Crystal & Space group & Case & Functional & Remark & Result \\
\hline
magnesium lead sulfide (MgPb$_3$S$_4$) & C2/m & Ga$_\text{Mg}$, site fraction 1/6 & hybrid DFT (HSE06) & doubtful: it includes the strain energy of another functional's geometry & substitution energy 2.8 eV \\
Ta-Pd-Pt compound Ta$_3$PdPt$_2$ & P4/mmm & - & DFT (r2SCAN) & - & volume 16 Å³/atom \\
BeCdZn2S4 & Cm & neutral S vacancy (site 6 of 8), 32-atom cell & DFT (r2SCAN) & - & mean outward shift of the defect site's first shell of neighbours -0.232 Å; largest shift of a host atom 0.852 Å \\
L12 ZrRh3 & Pm-3m & - & DFT (PBEsol) & - & density of states within about 0.4 eV of the Fermi level 0.923 states/eV per atom \\
SrAu4CuGa2 & R-3m & (10-10) surface, 5.1 Å film & hybrid DFT (HSE06) & doubtful & density of states within about 0.2 eV of the Fermi level 0.352 states/eV per atom \\
Sc-Zn-Al compound Sc$_6$ZnAl$_5$ & Cmmm & (010) surface, slab thickness = 21.2 Å & SG4 & doubtful: it includes the strain energy of another functional's geometry & surface energy 1.5 J/m2 \\
diplatinum silicide & P31m & Cr$_\text{Si}$ (9-fold site), site fraction 1/9 & DFT-LDA & - & density of states within about 0.4 eV of the Fermi level 0.373 states/eV per atom; spin polarisation near the Fermi level 40.84 %; net spin moment of the cell 2.003 μB; largest spin moment on one atom 1.969 μB \\
C54 titanium disilicide & - & (110) surface, slab thickness = 4.1 Å & DFT (r2SCAN) & - & mean distance to the nearest neighbour 2.432 Å; distance between the film's outermost nuclei 3.016 Å; shortest distance between two atoms 2.406 Å \\